Simulation summary

Q: What does r2SCAN meta-GGA give for Fe3Si4 (space group C2/m)?
A: The net moment is 0.69 μB/atom.

Q: What does TM give for breyite (CaSiO3) (space group P-1)?
A: The calculated widest gap near the Fermi level is 4.739 eV and the calculated gap between filled and empty levels is 4.739 eV.

Q: What does DFT (PBEsol) give for cadmium substituting for indium (Cd_In) (site 1 of 5) in In5Al2NP6 (space group Cm) (6.67% Cd)?
A: The calculated widest gap near the Fermi level is 0.507 eV and the calculated gap between filled and empty levels is 0.000 eV.

Task: estimate the r²SCAN+SOC result for a (100) slab of Zr2TiN (space group Immm) (9.9 Å film).
Answer: density of states within about 0.2 eV of the Fermi level 0.828 states/eV per atom

Q: What does r2SCAN meta-GGA give for lead substituting for tin (Pb_Sn) in Mn2AgSnSe4 (space group I-42m) (1 in 4)?
A: The density of states within about 0.4 eV of the Fermi level is 0.193 states/eV per atom, the net spin moment of the cell is 0.000 μB and the largest spin moment on one atom is 4.316 μB.

Q: What does HSE06 hybrid DFT give for a (110) film of NbPt4Pd2 (about 11 Å thick (on the ordered crystal's own axes), with Zn for the outermost Pd)?
A: The density of states within about 0.2 eV of the Fermi level is 0.439 states/eV per atom.

Q: What does DFT (PBEsol) give for a (11-20) slab of KLi2LuSb2 (space group P-3m1) (6.9 Å film)?
A: The electron affinity is 2.71 eV.

Task: estimate the DFT (PBEsol) result for hafnium substituting for lanthanum (Hf_La) (site 3 of 3) in BaLa5Sb6 (space group C2/m) (1 in 15).
Answer: substitution energy 1.39 eV

Task: estimate the r2SCAN meta-GGA result for Sr substituting for Na (site 3 of 3) in Na5NpO6 (space group C2/m) (1 in 15).
Answer: net spin moment of the cell 1 μB and largest spin moment on one atom 0.413 μB

Measurements on undoped La2S3 (phase not stated) find a band gap of 2.7 eV.
Task: estimate the r²SCAN+D4 result for bismuth substituting for sulfur (Bi_S) (site 2 of 2) in La2S3 (space group C2/m) (16.7% Bi) (remark: doubtful).
Answer: calculated widest gap near the Fermi level 0.649 eV

Task: estimate the DFT (PBEsol) result for boron substituting for phosphorus (B_P) in orthorhombic WP (1 in 16).
Answer: density of states within about 0.4 eV of the Fermi level 0.439 states/eV per atom

Task: estimate the r²SCAN+D3(BJ) result for tellurium substituting for iodine (Te_I) in ZrVI6 (space group P-31m) (1 in 18) (remark: not the ground state).
Answer: substitution energy 1.55 eV